Simulation summary

Crystal & Symmetry & Method & Theoretical smallest direct gap [eV] \\
\hline
rubidium actinium telluride (RbAcTe$_2$) & #194 & hybrid DFT (HSE06) & 2.993 \\